Calculated properties

We ran r2SCAN on Nb14RhIr (Cmmm) and found that its optical reflectivity R at 450 nm is 57 %, its optical reflectivity R at 550 nm is 65 %, its optical reflectivity R at 633 nm is 68 % and its optical reflectivity R at 650 nm is 68 %.

When Ga5InTi4 (P4/m) is calculated with r2SCAN, the optical reflectivity R at 450 nm is 50 %, the optical reflectivity R at 550 nm is 50 %, the optical reflectivity R at 633 nm is 50 % and the optical reflectivity R at 650 nm is 51 %.

When CrTlBr2F (P4/mmm) is calculated with r2SCAN+U+rVV10, the optical reflectivity R at 450 nm is 15 %, the optical reflectivity R at 550 nm is 13 %, the optical reflectivity R at 633 nm is 22 % and the optical reflectivity R at 650 nm is 21 %.

We ran r2SCAN on SnTiHfC (P-3m1) and found that its optical reflectivity R at 450 nm is 48 %, its optical reflectivity R at 550 nm is 48 %, its optical reflectivity R at 633 nm is 47 % and its optical reflectivity R at 650 nm is 47 %.

When La2GeBi (Cmcm) is calculated with r2SCAN+rVV10, the optical reflectivity R at 450 nm is 42 %, the optical reflectivity R at 550 nm is 41 %, the optical reflectivity R at 633 nm is 42 % and the optical reflectivity R at 650 nm is 43 %.

When Zn2Ni3B (C2/m) is calculated with r2SCAN, the optical reflectivity R at 450 nm is 46 %, the optical reflectivity R at 550 nm is 51 %, the optical reflectivity R at 633 nm is 58 % and the optical reflectivity R at 650 nm is 58 %.

When Y2Sn3Sb (I41/amd) is calculated with r2SCAN, the optical reflectivity R at 450 nm is 47 %, the optical reflectivity R at 550 nm is 51 %, the optical reflectivity R at 633 nm is 57 % and the optical reflectivity R at 650 nm is 58 %.

When SnAlRh4Mg2 (P4/mmm) is calculated with r2SCAN, the optical reflectivity R at 450 nm is 47 %, the optical reflectivity R at 550 nm is 53 %, the optical reflectivity R at 633 nm is 53 % and the optical reflectivity R at 650 nm is 54 %.

We ran r2SCAN on Ag3Au (Pmmm) and found that its optical reflectivity R at 450 nm is 67 %, its optical reflectivity R at 550 nm is 92 %, its optical reflectivity R at 633 nm is 94 % and its optical reflectivity R at 650 nm is 94 %.

When Zn6Zr2Hf (P6/mmm) is calculated with r2SCAN, the optical reflectivity R at 450 nm is 43 %, the optical reflectivity R at 550 nm is 46 %, the optical reflectivity R at 633 nm is 49 % and the optical reflectivity R at 650 nm is 50 %.

We ran r2SCAN on La2SbO2 (I4/mmm) and found that its optical reflectivity R at 450 nm is 18 %, its optical reflectivity R at 550 nm is 9 %, its optical reflectivity R at 633 nm is 37 % and its optical reflectivity R at 650 nm is 46 %.

When SnAgBa (P63/mmc) is calculated with r2SCAN, the optical reflectivity R at 450 nm is 15 %, the optical reflectivity R at 550 nm is 58 %, the optical reflectivity R at 633 nm is 64 % and the optical reflectivity R at 650 nm is 64 %.

We ran r2SCAN on Ga3Ir4Mg (R-3m) and found that its optical reflectivity R at 450 nm is 45 %, its optical reflectivity R at 550 nm is 46 %, its optical reflectivity R at 633 nm is 48 % and its optical reflectivity R at 650 nm is 48 %.

We ran r2SCAN on SnIn4La5 (P4/mmm) and found that its optical reflectivity R at 450 nm is 59 %, its optical reflectivity R at 550 nm is 61 %, its optical reflectivity R at 633 nm is 59 % and its optical reflectivity R at 650 nm is 58 %.

We ran r2SCAN on NiPt5 (P-62m) and found that its optical reflectivity R at 450 nm is 62 %, its optical reflectivity R at 550 nm is 68 %, its optical reflectivity R at 633 nm is 71 % and its optical reflectivity R at 650 nm is 72 %.

When Sn8CaSr2 (C2/m) is calculated with r2SCAN, the optical reflectivity R at 450 nm is 60 %, the optical reflectivity R at 550 nm is 58 %, the optical reflectivity R at 633 nm is 58 % and the optical reflectivity R at 650 nm is 58 %.